DFT results

## cluster of 5 Pt atoms on the bare RuO2(110) surface, lowest form found, unreacted with the surface
DFT-PBEsol results
remark: the same calculation in r2SCAN+rVV10 missed its lab check; the program warned about an electronic state; the slab's magnetism may be an artefact
E_b/n relative to isolated gas-phase atoms (positive = bound): 5.15 eV